Simulation summary

Crystal; Space group; Case; Theory; Remark; Result; experiment
Ta3Mo3S5NSe6; -; sheet, middle pair; hybrid DFT (HSE06); doubtful: it includes the strain energy of another functional's geometry; interaction energy of the pair (negative for attraction) -0.624 eV; -
Mg2VI6; No. 12; 2D slab, number of layers: 1; r2SCAN+SOC; -; "largest spin moment on one atom 2.671 μB; largest orbital moment on one atom, in size 0.013 μB"; -
Ti2TaMo6; No. 12; -; optB88-vdW; doubtful: it includes the strain energy of another functional's geometry; energy of formation -0.09 eV/atom; -
RbNbS3; No. 36; -; SevenNet-0 (machine-learned potential); -; energy of formation -1.06 eV/atom; -
(1 0 0) RuZn3 surface; No. 139; thickness t = 3.7 Å; DFT-LDA; doubtful: it includes the strain energy of another functional's geometry; surface energy 2.23 J/m2; -
MgLaPd2Zn; I-4m2; -; DFT (r2SCAN); -; "lattice constant a 4.073 Å; lattice constant c 12.21 Å; density 7.240 g/cm³; mean distance to the nearest neighbour 2.753 Å; shortest distance between two atoms 2.644 Å"; -
ScSeS; P21; (100) surface, 7.4 Å film; hybrid DFT (HSE06); doubtful: it includes the strain energy of another functional's geometry; surface energy 0.46 J/m2; -
V5Mo; No. 12; -; MACE-MPA-0 (machine-learned potential); -; volume 13.8 Å³/atom; -
CaCuO2; P4/mmm; Na substituting for Cu, 1 in 8; N12; doubtful: it includes the strain energy of another functional's geometry; substitution energy -0.38 eV; -
Ti2V2GeSi; P4mm; neutral Ge vacancy, 24-atom cell; DFT-LDA; -; density of states within about 0.4 eV of the Fermi level 0.807 states/eV per atom; -
Hf2TaS3Se3; No. 156; neutral Se vacancy defect (site 3 of 3), supercell size: 36 atoms; r2SCAN+D3(BJ); -; "mean outward shift of the defect site's first shell of neighbours -0.011 Å; largest shift of a host atom 0.032 Å"; -
Cs3K3H4F2; No. 5; -; hybrid DFT (HSE06); -; "density 2.927 g/cm³; mean distance to the nearest neighbour 2.805 Å; lattice constant a 7.322 Å; lattice constant b 12.69 Å; lattice constant c 7.291 Å; β of the conventional cell 110.8 °"; -
CaCoNiGe2; No. 119; neutral Co vacancy defect, 25-atom cell, μ_i = μ_i(pure element); hybrid DFT (HSE06); doubtful: it includes the strain energy of another functional's geometry; defect formation energy 0.80 eV; -
scheelite-type barium molybdate; No. 88; Na incorporated on the Ba sublattice, 1 out of 4; DFT (r2SCAN); -; substitution energy 6.32 eV; -
(10-11) Co4Pd surface; No. 166; thickness t = 4.4 Å; hybrid DFT (HSE06); doubtful: it includes the strain energy of another functional's geometry; surface energy 1.62 J/m2; -
stannite Cu2HgGeS4; No. 121; P incorporated on the Hg sublattice, 1 out of 4; hybrid DFT (HSE06); doubtful: the run may have ended in a false, metastable or unconverged electronic or spin state; substitution energy 2.31 eV; -
Zr2MoB6; No. 191; Ti incorporated on the Zr sublattice, 1 out of 12; DFT-LDA; -; "density of states within about 0.4 eV of the Fermi level 0.372 states/eV per atom; spin polarisation near the Fermi level 0.11 %; largest spin moment on one atom 0.018 μB"; -
Mg2SbAs3; No. 36; -; DFT (PBEsol); -; "onset of strong absorption (10 per μm) 1.220 eV; reflectance at 589 nm 32.86 %; refractive index at 589 nm 3.230; extinction coefficient at 589 nm 1.163; refractive index at 193 nm 1.331; extinction coefficient at 193 nm 2.327"; -
A-type lanthanum(III) oxide; -; -; PBEsol+SOC; -; "calculated widest gap near the Fermi level 3.756 eV; calculated gap between filled and empty levels 3.756 eV"; band gap 5.4 eV
(1 1 0) AuCu surface; No. 141; thickness t = 12.0 Å; DFT (r2SCAN); -; surface energy 1.33 J/m2; -
(1 0 0) MnNi2Zn surface; No. 139; thickness t = 3.7 Å; HSE12s; -; largest spin moment on one atom 4.339 μB; -
Bi2TeSe3Cl8; No. 1; -; GW (G₀W₀@r2SCAN); -; calculated band gap 2.71 eV; -
Mg2ScPd; No. 63; -; DFT (r2SCAN); -; "lattice constant a 3.935 Å; lattice constant b 9.824 Å; lattice constant c 8.339 Å"; -
W4MoC5; No. 187; -; optB88-vdW; -; "elastic constant C33 917.5 GPa; elastic constant C44 282.4 GPa; Poisson's ratio (Hill average) 0.213"; -
WAl5; No. 182; La incorporated on the W sublattice, 25% La-doped; WC; -; density of states within about 0.4 eV of the Fermi level 0.312 states/eV per atom; -
Nb2WMo8; C2/m; -; PET-MAD-S 1.6 (machine-learned potential); -; energy of formation -0.04 eV/atom; -
(11-20) CsMnBiCl6 surface; No. 149; thickness t = 6.8 Å; DFT (r2SCAN); -; electron affinity 3.15 eV; -
Sc3Ga3Al2N8; No. 81; neutral Sc on the Ga site (site 2 of 2), supercell size: 32 atoms; evGW0@r2SCAN; -; "calculated widest gap near the Fermi level 4.328 eV; calculated gap between filled and empty levels 4.328 eV"; -
YPd4Au3; No. 51; Ag incorporated on the Pd sublattice (site 1 of 2), 1 out of 16; DFT (PBEsol); -; substitution energy 0.36 eV; -
Ga6NP4As; R3; -; hybrid DFT (HSE06); -; volume 18.9 Å³/atom; -
Pd4Ni4Pt; No. 139; -; DFT-LDA; -; net moment 0.50 μB/atom; -
(1 0 0) InGaAl2P4 surface; No. 121; thickness t = 13.9 Å; DFT-LDA; -; calculated band gap 1.19 eV; -